Calculated properties

Within DFT-r2SCAN, hexagonal gallium nitride (GaN) [P63mc, hexagonal] (WZ, uniaxial strain ⊥ (0001), laterally clamped) is found to have a volumetric strain at a tensile strain of 1.2% of 1.2 %, a volumetric strain at a tensile strain of 3% of 3.0 %, a volumetric strain at a tensile strain of 6% of 6.0 %, a volumetric strain at a tensile strain of 9% of 9.0 %, a volumetric strain at a tensile strain of 12% of 12.0 % and a volumetric strain at a tensile strain of 13% of 13.0 %. Within r2SCAN+rVV10, AlMe2(OiPr) adsorbed on bare TiN(100) (intact molecule, surface coverage 0.86 nm^-2) (remark: this method missed its lab check; counts from the monomer, though the vapour can be largely dimers) is found to have an E_slab+ads − E_slab − E_ads,free of -2.89 eV. An H atom (of a hydroxyl; nearest O at 0.980 and 2.12 Å; its O has Ga at 1.93 Å (which has 4 O), In at 2.23 Å (6 O)) at interstitial H (charge +1; as a hydroxyl; nearest metals Ga at 2.5 Å, In at 2.7 Å, Ga at 2.9 Å, Ga at 3.2 Å and In at 3.2 Å) in amorphous In-Ga mixed oxide with a molar In-to-Ga ratio of 3:1 was studied in LAK on r2SCAN geometries (remark: such values missed their lab check, which had only other elements; a learned potential made the glass), where its ²H quadrupole coupling constant C_Q equals 0.252 MHz and its quadrupolar asymmetry parameter η_Q equals 0.05. B31 rhodium germanide (r²SCAN meta-GGA geometry, axes labelled c, a, b from longest to shortest) was studied in r2SCAN + Boltzmann transport with a constant relaxation time (remark: this method missed its lab check on Hall coefficients for a constant mean free path; a component's sign depends on the scattering that is assumed; so anisotropic that a polycrystal's value can lie far from the mean), where its ordinary Hall coefficient R_0 at 295 K in a weak field parallel to a (negative for electron-like carriers) equals 3.22 ×10⁻¹⁰ m³/C, its weak-field ordinary Hall coefficient at 295 K with the magnetic field along the b axis equals -1.36 ×10⁻¹⁰ m³/C, its R_H (ordinary, B → 0, B ∥ c, T = 295 K, negative if electron-like) equals 3.33 ×10⁻¹⁰ m³/C and its low-field ordinary Hall constant at 295 K, averaged over field directions (positive if hole-like) equals 1.73 ×10⁻¹⁰ m³/C. a vacuum-separated ZrO2 (001) slab containing 5 cation planes and constructed from the nonpolar orthorhombic structure (space group Pbcn) (Miller indices referred to a 5.0 × 5.6 × 5.2 Å cell, clean surface) was studied in r2SCAN+rVV10 (remark: this method missed its lab check; the Pbcn crystal isn't quite a minimum), where its Δd_1,2/d_bulk (cation layers counted from the higher-vacuum-level face) equals -12.2 %, its Δd_2,3/d_bulk (cation layers counted from the higher-vacuum-level face) equals 6.4 %, its Δd_3,4/d_bulk (cation layers counted from the higher-vacuum-level face) equals -6.1 % and its Δd_4,5/d_bulk (cation layers counted from the higher-vacuum-level face) equals 2.0 %. Within ωB97M-V//ωB97X-D3(BJ), the gas-phase dissociation Pd(CO)4⁺ → Pd(CO)3 + CO⁺ (remark: not checked against measurements) is found to have a dissociation energy D_0 of 6.61 eV. Within ωB97X-D3(BJ), the reactant complex of the gas-phase reaction Hf(CH3)2Cp2 + HOSiH2OSiH2OH → Hf(OSiH2OSiH2OH)(CH3)Cp2 + CH4 (singlet; second reactant: a molecular model of a pair of neighbouring silanols; surface modeled: silica) is found to have a S − ΣS(free reactants) at 298 K, 1 bar of -190.3 J/(mol K) and a q_Hirshfeld (first reactant fragment) of 0.05 e. Sn on Nb's site in ferroelectric LiNbO3 [R3c] was studied in DD-RSH-CAM, where its shortest Sn–O separation, defect charge -2 equals 1.99 Å and its Sn displacement from the ideal lattice site, charge state -2 equals 0.09 Å. gaseous CF2=CH (name: 2,2-difluorovinyl radical) was studied in binary-encounter-Bethe (BEB) theory on Hartree-Fock orbitals with an ωB97M-V threshold (remark: not checked against measurements), where its electron energy at the ionization cross section maximum equals 103 eV. Tetrakis(dimethylamido)hafnium adsorbed on a full inhibitor layer of trichloro(propyl)silane (bound by Si(nPr)Cl3 → SiC3H7* + 3 Cl*; 1.3 per nm²), less one molecule per cell, on W(110) (clean surface) (1.48 nm² of surface per supercell) was studied in optB88-vdW//r2SCAN+rVV10 (remark: not checked against measurements; the inhibitors move aside, over an unknown barrier), where its molecular E_ads, negative for exothermic adsorption equals -3.36 eV. cleavage of the Si–O bond in Si(CH3)(OH)2-OSiH3, a molecular model of low-k organosilicate glass, by the OH⁻ ion in water (3 extra explicit H2O, [etchant] = 1 M, associative pathway) was studied in ωB97M-V/SMD//B3LYP-D4 (remark: this method missed its lab check), where its activation free energy at 25 °C (largest rise from the reactants or any earlier minimum) equals 62.5 kJ mol⁻¹, its log₁₀(k_TST/s⁻¹) per bond (25 °C, [etchant] = 1 M) equals 1.8 and its log10 of the dilute-limit bimolecular TST rate constant per bond in M⁻¹ s⁻¹ at 25 °C equals 4.2. TMGa adsorbed on the clean Pd(111) surface (coverage 0.95 per nm², reacted: split into GaCH3 (on Pd) and 2 × CH3 (on Pd), 2 Ga-C bonds opened) was studied in r2SCAN+rVV10, where its d_min(Ga_ads-Pd_surf) equals 2.40 Å and its d_min(C_ads-Pd_surf) equals 2.03 Å. The C–F complex (C_O–F_i) in alpha-quartz silica [P3221, trigonal] (ground-state structure at each charge state q) was studied in DFT-HSE06 (remark: the supercell may bias an open shell's anisotropy; not checked against measurements), where its minimum principal component of the elastic dipole tensor for q = 0 (positive = expansive) equals 0.5 eV, its intermediate eigenvalue of the elastic dipole tensor in charge state 0 (positive for lattice expansion) equals 3.0 eV and its largest principal value of the elastic dipole tensor in charge state 0 (positive for lattice expansion) equals 7.2 eV. Within transition-state theory on r2SCAN+rVV10, the reaction Ru(tmm)(CO)3 → Ru(tmm)(CO)2* + CO (Ru(tmm)(CO)3 = tricarbonyl(trimethylenemethane)ruthenium) at a full inhibitor layer of aniline (bound by aniline + OH* → C6H6N* + H2O; 4.5 per nm²) on amorphous Al2O3 with 7.2×10¹⁴ OH/cm² (at a gas pressure of 10 Pa, in a 1.11 nm² simulation cell) (remark: not checked against measurements; a surface atom is drawn up, over an unknown barrier; from a constrained structure, not a true saddle; one patch of a glass that a learned potential made; the slab has a lower form; with estimated vibrations) is found to have an Arrhenius parameter E_a for the rate constant from the adsorbed state at 250 °C of 6.55 eV, a log10(ν / s⁻¹) of the reaction out of the adsorbed state at 250 °C of 13.4, a common logarithm of the forward reaction rate coefficient (per second, from the adsorbed state) at 250 °C of -49.7 and a decadic logarithm of the reaction probability per incident molecule at 250 °C of -63.8. Al0.67Sc0.33N:Ge with compensating cation vacancies, layered hexagonal with the layers fixed flat, cation-site fractions 12.5% Ge and 4.17% vacant (zero stress, one Al24Sc16Ge6N48 special quasirandom structure (SQS)) was studied in r2SCAN+rVV10 (remark: not checked against measurements), where its total energy relative to the wurtzite structure equals 111.3 meV per formula unit. Within DFT-r2SCAN, a Zn atom (bonded to 4 O; 3.39 Å from the defect) at an O vacancy (charge 0; the missing O was bonded to 2 Ga and 1 Zn; nearest metals Ga at 1.6 Å, Ga at 1.6 Å, Zn at 2.9 Å, Zn at 3.4 Å and Zn at 3.4 Å) in amorphous Ga-Zn mixed oxide with a molar Ga-to-Zn ratio of 1:2 (remark: not checked against measurements; a learned potential made the glass; includes a lasting rearrangement of the glass; with the core hole its sign may differ) is found to have an initial-state ΔBE(Zn 1s) vs. the Zn mean in the defect-free film of 0.09 eV and an initial-state ΔBE(Zn 1s) vs. the same atom without the defect of 0.04 eV. Within transition-state theory on r2SCAN+rVV10, the reaction Si-H + HBr → Si-Br + H2 of one molecule with one Si-H bond in hydrogenated amorphous silicon carbon nitride (SiCN:H) with 39 at.% H (model composition Si36N22C28H54) (single representative site, d(Si–H) = 1.47 Å, attacked Si coordination: 1 H + 3 N, leaving H coordination: 1 Si) (remark: not checked against measurements; the glass is a bond-switching model; no tunnelling or back reaction) is found to have a log10 of the pre-exponential factor in s⁻¹ at 900 °C, including the zero-point contribution of 12.7. Within CCSD(T)//ωB97X-D3(BJ), the gas-phase ion-pair formation e⁻ + GeHI2 → GeI2⁺ + H⁻ + e⁻ (remark: not checked against measurements) is found to have a thermodynamic energy threshold E_thr at 0 K of 9.71 eV. CCHCHC(O)CHC(a) → CHCHC(a) + CCHCO(a) on the ruthenium (10-15) surface was studied in r2SCAN+rVV10//rev-vdW-DF2 (remark: not checked against measurements), where its energy of reaction with all species adsorbed separately equals -0.47 eV. SiBr2Cl2 adsorbed on the Si-terminated TiSi(210) surface (b < c < a) was studied in r2SCAN+rVV10//rev-vdW-DF2 (remark: the same calculation in rev-vdW-DF2 missed its lab check), where its chemisorption or physisorption energy (negative if bound) equals -0.72 eV and its formation energy relative to HCl(g), SiH4(g), HBr(g) and H2(g) equals -3.93 eV. hexagonal aluminum nitride (AlN) [P63mc, hexagonal] (wurtzite-type, uniaxial tensile stress ∥ [2-1-10] added to a fixed isotropic tension of 2 GPa, cell otherwise relaxed, stress and strain taken from the prestressed state) was studied in DFT-r2SCAN, where its Al-N bond length (most elongated bond of this type) under a tensile strain of 0% equals 1.893 Å, its Al-N bond length (most elongated bond of this type) under a tensile strain of 1% equals 1.899 Å, its Al-N bond length (most elongated bond of this type) under a tensile strain of 2.5% equals 1.908 Å, its Al-N bond length (most elongated bond of this type) under a tensile strain of 5% equals 1.924 Å, its Al-N bond length (most elongated bond of this type) under a tensile strain of 7.5% equals 1.941 Å and its Al-N bond length (most elongated bond of this type) under a tensile strain of 10% equals 1.959 Å. Within DFT-r2SCAN, a Ga atom (bonded to 4 O; 3.38 Å from the defect) at interstitial H (charge -1; as a hydroxyl; nearest metals Ga at 2.4 Å, Zn at 2.5 Å, Zn at 2.9 Å, Zn at 2.9 Å and Ga at 3.1 Å) in amorphous InGaZnO4 generated with a cooling rate of 3 K/ps (remark: such values missed their lab check; a learned potential made the glass; metals trap two of the electrons, and in HSE06 such forms are almost never as stable as charge +1) is found to have a ⁷¹Ga NMR quadrupolar coupling parameter C_Q of 8.0 MHz and a quadrupolar asymmetry parameter η_Q of 0.49. One impact of a neutral 5 eV Cl atom on bare Si(100), with buckled dimers (p(2×2)) (incident along the normal, on a line that passes 1.79 Å from Si at the top and 0.84 Å from Si 1.4 Å below the top, slab at 0 K, depths below the host's highest atom, negative above it) was studied in r2SCAN molecular dynamics (remark: one trajectory, not a mean), where its projectile depth at 59.3 fs equals -0.24 Å, its projectile depth at 80.6 fs equals 0.22 Å, its projectile depth at 109.8 fs equals 0.54 Å, its projectile depth at 151.8 fs equals 0.36 Å, its projectile depth at 193.8 fs equals -0.11 Å and its projectile depth at 235.8 fs equals -0.51 Å. Within ωB97M-V/SMD//B3LYP-D4, the rupture of the Si–N linkage of Si(NHSiH3)3-NH2, a molecular model of silicon nitride, by HF together with HCl in aqueous medium (associative route in 1 M pre-associated etchant with 3 extra explicit solvent waters) (remark: this method missed its lab check) is found to have an electronic energy of the product complex relative to the isolated reactants of -183.9 kJ mol⁻¹.